Calculated properties

sX-LDA predicts that LiLaSe2 (space group R-3m) has a computed band gap of 1.83 eV.
PET-OMat-S (machine-learned potential) predicts that CoIrNiAl (space group Pmmm) has a lowest optical phonon at the zone centre (negative if imaginary) of 131.5 cm⁻¹.
SCAN+rVV10 predicts that MnFe3Co2Pt4 (space group Pmm2) has a density of states within about 0.2 eV of the Fermi level of 0.618 states/eV per atom, a spin polarisation near the Fermi level of -51.96 % and a largest spin moment on one atom of 3.605 μB.
PET-OMAD-S (machine-learned potential) predicts that Be3CdMg3S7 (space group R3m) has a shear modulus (Hill average) of 24.36 GPa, a Young's modulus (Hill average) of 65.17 GPa, an elastic constant C11 of 99.83 GPa, an elastic constant C12 of 45.13 GPa, an elastic constant C13 of 42.77 GPa and an elastic constant C33 of 148.6 GPa.
HSE06 gives stillwellite-type PbBPO5 an onset of strong absorption (10 per μm) of 6.425 eV, a reflectance at 589 nm of 8.395 %, a refractive index at 589 nm of 1.816, an extinction coefficient at 589 nm of 0.000, a refractive index at 193 nm of 2.398 and an extinction coefficient at 193 nm of 0.146.
HSE06 gives GeSiC (space group I-4m2) (+3% biaxial strain parallel to (001)) a computed band gap of 0.44 eV.
PBEsol predicts that ordered In0.5Ga1.5Sb1.5As3.5 (space group R3m) has a density of states within about 0.4 eV of the Fermi level of 0.287 states/eV per atom.
HSE06 predicts that ordered Ag2Si0.5Ge0.5S3 (space group Cm) (at 2 gigapascals) has a computed band gap of 1.96 eV.